Simulation summary

Formula & Space group & Case & Method & Remark & Result \\
\hline
the gas-phase reaction MoO2(acac)2 + SiH(NH2)3 → MoH(O)(OSi(NH2)3)(acac)2 & - & second reactant: a molecular model of a hydride on nitride; surface modeled: silicon nitride; acac: acetylacetonate & ωB97M-V//ωB97X-D3(BJ) & - & Eckart tunneling correction factor for the highest transition state at 100 °C 1; Eckart tunneling correction factor for the highest transition state at 200 °C 1; Eckart tunneling correction factor for the highest transition state at 300 °C 1; Eckart tunneling correction factor for the highest transition state at 400 °C 1 \\
luzonite Ga₃AlAs₄ & P4̄3m, #215 & interstitial Ni, chemically ordered alloy & G₀W₀@r²SCAN + r²SCAN relaxation energies & a lower state may be missing; less sure for a partly filled d or f shell; not converged with the cell's size; not checked against measurements & (+/0) thermodynamic transition level above the valence band edge 0.55 eV \\
Al(CH₃CH(CH₂)CH₃)3Cl* → Al(CH₃CH(CH₂)CH₃)2Cl* + CH₃CH(CH₂)CH₃* on the Al-terminated Ni₂Al₃(101̄1) surface & - & - & optB88-vdW//rev-vdW-DF2 & the same calculation in rev-vdW-DF2 missed its lab check; an earlier saddle may be higher & forward activation barrier from the adsorbed reactant 0.47 eV \\
a-Ga-Zn-O (cation ratio Ga:Zn = 1:1) & - & O atom (bonded to 1 Ga and 2 Zn; to 2 Ga and 2 Zn without the defect; 2.97 Å from the defect) at an O vacancy (charge 0; the missing O was bonded to 2 Ga and 1 Zn; nearest metals Zn at 1.5 Å, Ga at 1.6 Å, Ga at 2.5 Å, Zn at 3.0 Å and Ga at 3.3 Å) & r²SCAN & such values missed their lab check; a learned potential made the glass & ¹⁷O quadrupole coupling constant (C_Q) -3.11 MHz; η (EFG) 0.47 \\
a-In-Ga-O (cation ratio In:Ga = 1:2) & - & Ga atom (bonded to 5 O at 1.84 to 2.20 Å), quenched sample no. 4, free of defects & LAK on r²SCAN geometries & such values missed their lab check; a learned potential made the glass & C_Q(⁷¹Ga) 18.0 MHz \\
BH₃* dissociation to BH₂* + H* on I/Mo(110) with 6.2 I atoms/nm² & - & surface cell area 1.12 nm² & RPBE//rev-vdW-DF2 & any barrier to entering the layer is left out & transition-state energy referenced to the vapour-phase reactant -1.11 eV \\
clean iridium (111) surface & - & ordered monolayer of the sulfonic acid C8H18O3S (R-SO3H → RSO3* + ½ H2, R = octyl), molecular coverage 4.49 nm⁻², 2 per periodic cell & r²SCAN+rVV10 on rev-vdW-DF2 geometries & this kind of calculation missed its lab check; such changes were mostly too negative & work function change upon coating -1.94 eV \\
gas-phase proton-transfer reaction Pt(NH₂)Cl(CO)₂ + NH₃ → Pt(NH₂)₂(CO)₂ + HCl & - & - & ωB97X-D3(BJ) & - & Pt-N distance (new bond, first product) 2.00 Å; first-product Mayer bond order for the newly created Pt–N bond 0.88; Pt Hirshfeld charge (first product) 0.35 e; newly formed H–Cl bond distance in product 2 1.28 Å; Mayer bond order of the new H-Cl bond in the second product 0.99 \\
alpha-cristobalite SiO₂ (101) surface carrying 4.9 × 10¹⁴ single silanols/cm² & - & band of the Si-O stretch of OH bonded to Si (mixed with the bend of OH bonded to Si; motion of the slab's own bonds; 10 modes per cell) at the reacting site before the step O-H* + MoOCl4 → O-MoOCl3* + HCl, cell area 1.6 nm² & r²SCAN+rVV10 & such values missed their lab check in r2SCAN+rVV10 & harmonic freq. (intensity-weighted avg.) 922 cm^-1; ν̃_harm with H replaced by ²H 882 cm^-1 \\
bare InAs(110) & - & Cl atom (bonded to In of the surface) of the adsorbed product of the step MoO2Cl2 → MoO2Cl* + Cl*, coverage 0.64 per nm² & HSE06 ΔSCF on r²SCAN+rVV10 geometries & its lab check passed, but had no case like this; the product may have lower forms & Cl 2p3/2 core-level binding energy (CLBE, from the surface's pre-adsorption vacuum level, aligned to one measured peak) 202.41 eV \\
unsupported (001) nanosheet of 6 cation layers taken from the Pbcn polymorph of GeO₂ (isostructural with α-PbO₂) & - & Miller indices referred to a 4.3 × 5.3 × 4.8 Å cell, 2×1 surface cell, 5 H₂O adsorbed per 46 Å² cell on each surface & r²SCAN on r²SCAN+rVV10 geometries & not checked against measurements & total energy referenced to the bulk P42/mnm rutile phase and isolated H₂O molecules (T = 0 K) -56.9 meV per cation; energy of the parent bulk crystal relative to bulk rutile (P42/mnm) 108.8 meV per cation \\
a-Ga-Zn-O (cation ratio Ga:Zn = 5:1) & - & O atom (bonded to 2 Ga and 1 Zn at 1.84 to 1.96 Å), quenched sample no. 6, free of defects & LAK on r²SCAN geometries & such values missed their lab check; a learned potential made the glass & ¹⁷O quadrupole coupling constant (C_Q) 3.52 MHz \\
plasma-free ALD of Pt onto Pt(111) from (η5-CH3C5H4)Pt(CH3)3 and HCOOH, dosed in that order & - & doses: 10 Pa for 2 s then 100 Pa for 10 s, with 5 s purges & a mean-field microkinetic model on rev-vdW-DF2 (worse than guessing on published processes) & this model missed its lab check; the model has no sink for the precursor's carbon, so any that stays limits growth; no growth of Pt, with solid C favoured; that may be false, as this functional puts deposition too far uphill & net Pt loading per cycle at T = 100 °C 0.00 atoms/nm²; net Pt loading per cycle at T = 200 °C 0.00 atoms/nm²; net Pt loading per cycle at T = 300 °C 0.00 atoms/nm² \\
AlAs & F-43m & (111) surface, 19.7 Å slab, with a stepped cut in a cell of 8.03 × 8.03 Å at 60° & r²SCAN & may depend on the slab's thickness; may be a surface state & depth of the highest occupied level below the vacuum level, smaller of 2 distinct values 4.70 eV; ionization potential, higher of its 2 distinct values 4.87 eV \\
Si-doped BAs (F-43m, 3.12% of As sites substituted, 1.1×10²¹ cm⁻³) & - & periodic neutral impurities, r2SCAN lattice of the undoped host, spin-orbit coupling neglected & LAK on r²SCAN geometries & not checked against measurements & energy difference between the valence band edge and the Fermi level (Ev − EF) 0.373 eV; conduction band edge energy measured from the Fermi level 2.035 eV \\
otherwise pristine GaAs(001)-(2×4)β2 & - & reaction AsH2C(CH3)3(g) + CH3* → AsHC(CH3)3* + CH4(g) (exchange with a surface group; the molecule's H atom bonds to the surface group's C atom, and the rest of the molecule stays on the surface) at a surface Ga atom at the trench's edge, H on an adjacent As, 2.55 nm² surface cell & HSE06-D3(BJ)//r²SCAN+rVV10 & not checked against measurements & activation energy from the adsorbed state 1.60 eV; energy of the transition state above the separated reactants 0.26 eV; energy barrier of the reverse surface reaction, from adsorbed products 1.11 eV \\